DFT results

Mo3P (I-42m), -2.25% uniaxial strain along [001], other dimensions held; GGA-PBEsol; density of states within about 0.4 eV of the Fermi level: 0.669 states/eV per atom; energy relative to the unstrained cell: 10.75 meV/atom; uniaxial stress, positive in tension: -11.01 GPa
wurtzite-derived zinc silicon nitride, under uniaxial strain of -0.75% in the [100] direction; GGA-PBEsol; energy relative to the unstrained cell: 0.593 meV/atom; uniaxial stress, positive in tension: -2.345 GPa
titanium orthosilicate (Cmmm), cell parameters taken from SnSiO₄; GGA-PBE; calculated band gap: 0.88 eV
Cd1 O2 Sn1 (P4mm), cell parameters taken from SnZnO₂; PBE+D3(BJ) (remark: without LO-TO splitting); top optical phonon: 485 cm-1
rutile stannic oxide (P4₂/mnm), +3% biaxial (001) strain at constant perpendicular cell length; PW91 (remark: without LO-TO splitting); top optical phonon: 633 cm-1; vs expt.: unstrained SnO2 (rutile, P42/mnm): highest zone-centre phonon 776 cm⁻¹ (single crystal, B2g, Raman)
Al2 In1 P3 (Pmm2), -3.6% biaxial (010) strain at constant perpendicular cell length; GGA-PBE; energy relative to the unstrained cell: 35.13 meV/atom; mean in-plane stress, positive in tension: -7.409 GPa
Al3GaAs4 (P-43m); MACE-MPA-0 (machine-learned potential); volume: 23.5 Å³/atom
In2 P1 Sb1 (P-4m2); GGA-PBE; volume: 31.2 Å³/atom